At the rev-vdW-DF2 level, the reaction RhCp(CO)2* → Rh(cyclo[CCHCHCHCH])(CO)2* + H* on Rh(211) precovered with 7.9 NH per nm² (1.78 nm² cell) (remark: this method missed its lab check on clean surfaces' barriers; the barrier may be too low, as DFT didn't follow the whole path; DFT didn't follow the whole path; the saddle is mainly another motion than the bond's breaking) shows an energy of the transition state relative to the gas-phase reactant of -2.05 eV.

According to r2SCAN-D4/SMD//B3LYP-D4, the aqueous Al(OH)2(H2O)-AsH2 + HBr reaction (Al–As cleavage, AlAs cluster model) (reactants plus 3 explicit H2O, preformed etchant complex conc. 1 M, direct non-adduct route) (remark: this method missed its lab check; the change with temperature is unreliable; the metal has fewer neighbors than in many solids, so may react far more easily than its film; the metal may hold too few waters; ωB97M-V's barriers on metals are below measured ones) has a log10 of the Eyring rate per bond in s⁻¹ (80 °C, 1 mol/L of preassociated etchant) of 6.7.

According to HISS, interstitial H in amorphous SnO2 (156-atom sample no. 5, Fermi level at the conduction band minimum, against ½H2) (remark: a learned potential made the glass; the activation energy is too high, to judge by measurements on In-Ga-Zn oxides) has a lowest formation energy plus long-range migration barrier (charge +1) of -0.17 eV.

At the rev-vdW-DF2//r2SCAN+rVV10 level, the reaction Sc(DME)* + 3 F* → Sc vacancy + ScF3(DME)(g) (DME = 1,2-dimethoxyethane) at a top Sc atom (originally bonded to 5 F) on 5-coordinated surface site of ScF3 (100) (cell area 1.62 nm²) (remark: not checked against measurements; includes a rearrangement of the surface; the vacancy's form may be peculiar to r2SCAN+rVV10) shows a desorption energy of the etch product of 5.05 eV.

According to DFT (r2SCAN), a H interstitial defect complexed with a Nb substitutional on W in 2H-WS2 in P63/mmc (2H polytype, at the measured lattice, charge 0, C2v symmetry, local vibrational mode: the 3rd highest of 5) has an isotope shift of the harmonic wavenumber (D in place of the defect's H) of -208.5 cm-1 and a harmonic H/D wavenumber ratio (D in place of the defect's H) of 1.378.

At the HSE06 on r2SCAN geometries level, a Zn atom (bonded to 4 O; 3.58 Å from the defect) at interstitial H (charge -1; as H on metal; nearest metals Zn at 1.6 Å, Ga at 2.9 Å, Zn at 3.0 Å, Zn at 3.2 Å and Ga at 3.4 Å) in amorphous gallium zinc oxide with an atomic Ga:Zn ratio of 1:2 (remark: such values missed their lab check; a learned potential made the glass; usually not the lowest form at this charge) shows a quadrupole coupling C_Q of ⁶⁷Zn of -22.8 MHz.

At the RPBE ΔSCF on r2SCAN+rVV10 geometries level, a surface Ti atom (bonded to 5 N, and to O of the adsorbate; 0.1 Å below the adsorbate-free surface's top heavy atom; one of 4 alike) beside the adsorbed product of the step CCTBA → CO* + C11H10Co2O5* (CCTBA dissociates at its Co-C bond) on bare TiN(100) (coverage 0.86 per nm²) (remark: its lab check passed, but had no case like this; the product may have lower forms) shows a core-level Ti 2p3/2 binding-energy shift (relative to the substrate's own line) of 0.24 eV.

At the PBEsol on r2SCAN geometries level, an added Mo atom in a-SrTiO3 (ensemble mean over amorphous models, lowest-energy site in each) (remark: not checked against measurements; a learned potential made the glass) shows a transition level above valence band (+1/0) of 2.41 eV.